Simulation summary

| compound | space group | case | theory | result |
|---|---|---|---|---|
| Hf2PdCu | P4/mmm | Zr substituting for Hf, 1 in 16 | DFT (PBEsol) | energy of substitution -0.02 eV |
| AgAl5 | P3m1 | Au substituting for Ag (site 2 of 2), 1 in 8 | DFT (r2SCAN) | lattice parameter along the a axis 2.861 Å; unit-cell parameter c 27.41 Å; mean dopant-site bond length (CN = 12) 2.826 Å; volume change per atom 0.015 % |
| NaBeP (11-20) | #194 | 9.2 Å thick film | DFT (PBEsol) | E$_{vac}$ − E$_{CBM}$ 3.05 eV |
| NiCuAl$_2$ (11-20) | #160 | 4.1 Å thick film | DFT (PBEsol) | surface energy 1.56 J m⁻² |
| Pd$_5$Au$_2$Cu | #139 | - | TM | N(E) within ~0.4 eV of E$_F$ 1.073 states/eV per atom |
| In4BiSb3S8 | R-3m | - | DFT (r2SCAN) | N(E) within ~0.4 eV of E$_F$ 0.159 states/eV per atom |
| Ba$_2$AuIn$_4$Ge$_3$ | #115 | neutral In-on-Ba antisite (In$_{Ba}$), pure-element reservoirs, 30-atom supercell | PET-OMAD-S (machine-learned potential) | ΔE$_f$ 2.34 eV |
| Au$_3$AgIn$_5$ (100) | #119 | 9.2 Å thick film | DFT (PBEsol) | E$_{vac}$ − E$_F$ 4.30 eV |